Calculated properties

With DFT-HSE06, we obtain for vanadium on the Si site adjacent to S on the C site in 4H-carborundum in P6_3mc (4H polytype, charge 0, spin 3/2, on the quasi-cubic site of C and the quasi-cubic site of Si, about Cs symmetry, nucleus: Si with 4 C at 1.83 to 1.93 Å, 2.71 Å from the atom with the most spin, mean of 2 alike) (remark: the isotropic part lacks core polarization) a ²⁹Si A-tensor principal component of least magnitude of -7.66 MHz, a median-magnitude eigenvalue of A(²⁹Si) of -8.14 MHz and a ²⁹Si A-tensor eigenvalue of greatest magnitude of -9.15 MHz.
With DFT-HSE06, we obtain for a W–Ba defect pair (W_Hf–Ba_Hf) in m-hafnium dioxide (charge -2, spin 1, about C1 symmetry, nucleus: Hf with 7 O at 2.06 to 2.27 Å, 3.41 Å from the atom with the most spin) (remark: hardly checked against measurements for such a metal; the isotropic part lacks core polarization) a Hf-177 isotropic HFCC of 5.27 MHz and a ¹⁷⁷Hf anisotropic hyperfine parameter b (A∥ = a + 2b) of -0.19 MHz.